Calculated properties

## orthorhombic SiS$_2$ (Ibam), +2% [001] uniaxial strain, lateral dimensions fixed
rev-vdW-DF2 results
remark: doubtful: it relaxed to a cell whose proportions differ from the given one's by over 8%
strain-induced change in total energy: 3.652 meV/atom
uniaxial stress (+ tensile, − compressive): 2.612 GPa

## Mn4PAs3 (Pm), +1.2% uniaxial strain along [001]
MACE-MPA-0 (machine-learned potential) results
strain-induced change in total energy: 1.204 meV/atom
uniaxial stress (+ tensile, − compressive): 2.337 GPa